At the r2SCAN+rVV10 level, Ru_3/m-ZrO2(-111) (clean surface) (most stable cluster geometry obtained, surface reaction not included) (remark: this method missed its lab check; its magnetic state differs between methods) shows an energy per atom relative to the bulk metal of 2.95 eV and an Eb = (E_slab + n E_atom − E_cluster/slab)/n of 3.72 eV.
According to r2SCAN+rVV10, a top Hf atom (originally bonded to 6 F) carrying 2 hfac (the surface has 2 F fewer) on HfF4(100) (1.52 nm² cell) (remark: a state may be metastable; crowded by its periodic images) has a Bader charge on Hf of 2.93 e, a Σq_Bader over the ligands of -1.33 e, an outward displacement Δz of the hafnium atom of 0.14 Å, a bond length from the Hf atom to its nearest bonded surface atom of 2.07 Å and a number of remaining Hf–surface bonds of 5.
At the RPBE level, the gallium–vacancy pair moving on the tantalum sublattice in theta-tantalum nitride (path: the lowest for long-range travel within one plane) (remark: a rival form or path lies close; not checked against measurements) shows a lowest principal value of the elastic dipole difference, saddle point minus orientation-averaged ground state (positive = expansive) of 3.8 eV, a middle principal value of the elastic dipole difference between the transition state and the orientational average of the ground state, positive for expansion of 10.3 eV and a largest eigenvalue of ΔPij = Pij(saddle) − ⟨Pij(ground state)⟩ averaged over orientations (positive for lattice expansion) of 11.7 eV.
At the RPBE ΔSCF on r2SCAN+rVV10 geometries level, a surface Rh atom (bonded to 9 Rh, and to Ta of the adsorbate; 0.1 Å above the adsorbate-free surface's top heavy atom) beside intact adsorbed Ta(NMe2)5 on clean Rh(111) surface (surface concentration Γ = 1.01 nm⁻²) (remark: its lab check passed, but had no case like this; at best metastable, as a reacted form is lower) shows a Rh 3d5/2 BE (vs. EF, one-point calibration to experiment) of 306.82 eV and a Rh 3d5/2 relative binding energy (substrate line set to zero) of -0.40 eV.
At the rev-vdW-DF2 level, PtF5 adsorbed on Pt(111) shows a nearest-neighbor distance from adsorbate Pt to surface Pt of 2.54 Å, a nearest-neighbour F_ads–Pt_surf distance of 2.20 Å and a maximum Pt–F bond distance in the adsorbate of 2.01 Å.
At the DD-RSH-CAM level, the Au_Hf defect in monoclinic hafnia in P21/c shows a zero-phonon line energy E_ZPL for capture of a hole by the defect with charge -2 of 3.83 eV, a Franck–Condon shift for hole capture at charge -2 of 1.38 eV, an average phonon energy ⟨ħω⟩ for hole trapping at a defect of charge -2 of 65 meV, a Huang–Rhys factor (lower bound) for hole capture in the -2 charge state of 21.1, a classical barrier for nonradiative hole capture in charge state -2 of 1.10 eV and an emission peak energy for radiative hole capture in charge state -2 of 2.46 eV.
At the HSE06 level, CaRhIn in Pnma (r2SCAN structure, axes b < a < c) shows a Sharvin conductance per unit area through the (001) plane of 0.475 ×10¹⁵ S/m², a Sharvin conductance per unit area through the (100) plane of 0.462 ×10¹⁵ S/m², a Sharvin conductance per unit area through the (010) plane of 0.525 ×10¹⁵ S/m², a Sharvin conductance per unit area through the (110) plane of 0.549 ×10¹⁵ S/m², a Sharvin conductance per unit area through the (101) plane of 0.456 ×10¹⁵ S/m² and a Sharvin conductance per unit area through the (011) plane of 0.536 ×10¹⁵ S/m².
At the ωB97M-V//ωB97X-D3(BJ) level, gaseous TiCl(NH2)⁻ (doublet, anion of: amidochlorotitanium) shows an electronic energy of the S = 3/2 state relative to the S = 1/2 state of 0.31 eV.
According to ωB97M-V//ωB97X-D3(BJ), the gas-phase abstraction Ni(EtCp)2 + H → Ni(cyclo[C(CH2CH2)CHCHCHCH])(EtCp) + H2 (remark: spin-contaminated) has an Eckart κ(T) for the highest transition state at T = 100 °C of 3.5, an Eckart κ(T) for the highest transition state at T = 200 °C of 2.1, an Eckart κ(T) for the highest transition state at T = 300 °C of 1.7 and an Eckart κ(T) for the highest transition state at T = 400 °C of 1.5.
According to optB88-vdW//rev-vdW-DF2, CH3CHCH* dissociation to CH3CCH* + H* on Si-terminated RhSi(011), a MnP-type structure indexed with b < a < c (remark: not checked against measurements) has a surface reaction energy ΔE, each adsorbate in its own cell of 0.11 eV.
According to r2SCAN-D4//ωB97X-D3(BJ), the gas-phase dissociative ionization e⁻ + LaCl3(SMe2) → LaCl3⁺ + Me2S + 2 e⁻ (remark: not checked against measurements) has a 0 K thermochemical limit for the reaction of 10.94 eV.
At the PBE0-D3(BJ)//ωB97X-D3(BJ) level, the EI fragmentation Hf(CF3)Cl3 + e⁻ → [CF3]⁺ + HfCl3 + 2e⁻ (gas phase) (remark: not checked against measurements) shows a 0 K thermochemical limit for the reaction of 12.09 eV.